DFT results

| compound | symmetry | functional | incompressibility [GPa] | expt. |
|---|---|---|---|---|
| face-centered cubic Au | - | DFT (r2SCAN) | 154 | bulk modulus 165 GPa (typical value) |
| cubic Rb4ICl3 | Pm-3m | PET-OMAD-S (machine-learned potential) | 14 | - |